Formula  System  Theory  Remark  Result
methylated a-SiO2 (SiOCH model) with 2.8 Si-CH3 and 1.4 OH per nm²  reaction Ru(chd)(CO)3 → Ru(chd)(CO)2* + CO (Ru(chd)(CO)3 = tricarbonyl(1,3-cyclohexadiene)ruthenium), lateral cell area 1.45 nm², under 10 Pa of gas  transition-state theory on rev-vdW-DF2//r2SCAN+rVV10  this method missed its lab check on sticking probabilities; one patch of a glass that a learned potential made; the slab may have a lower form; with estimated vibrations  lg(r_net / s⁻¹) per site, competing pathways excluded, T = 150 °C -13.5; lg(r_net / s⁻¹) per site, competing pathways excluded, T = 250 °C -11.2; lg(r_net / s⁻¹) per site, competing pathways excluded, T = 350 °C -9.6; lg(r_net / s⁻¹) per site, competing pathways excluded, T = 450 °C -8.4
β-Si3N4(0001) surface with OH and NH densities of 6.0 and 6.0 nm⁻², respectively  reaction O-H* + HfCp(NMe2)3 → O-Hf(NMe2)3* + CpH (HfCp(NMe2)3 = (cyclopentadienyl)tris(dimethylamido)hafnium), lateral cell area 1.50 nm², under 10 Pa of gas  transition-state theory on rev-vdW-DF2//r2SCAN+rVV10  this method missed its lab check on sticking probabilities; an approximate top, which may be no true saddle; the slab has a lower form; with estimated vibrations  lg(r_net / s⁻¹) per site, competing pathways excluded, T = 150 °C -9.8; lg(r_net / s⁻¹) per site, competing pathways excluded, T = 250 °C -8.7; lg(r_net / s⁻¹) per site, competing pathways excluded, T = 350 °C -8.0; lg(r_net / s⁻¹) per site, competing pathways excluded, T = 450 °C -7.4
bare W(110)  reaction MoCl5 → MoCl4* + Cl* at a full inhibitor layer of pyrrole (bound by pyrrole → C4H4N* + ½ H2; 4.7 per nm²), less one molecule per cell,, 1.48 nm² cell, gas at 10 Pa  transition-state theory on rev-vdW-DF2//r2SCAN+rVV10  not checked against measurements; from a constrained structure, not a true saddle; the product can fall back, so it assumes a further step that takes 1 s; with estimated vibrations  lg(r_net / s⁻¹) per site, competing pathways excluded, T = 250 °C 4.0; lg(r_net / s⁻¹) per site, competing pathways excluded, T = 400 °C 0.5; lg(r_net / s⁻¹) per site, competing pathways excluded, T = 550 °C -2.1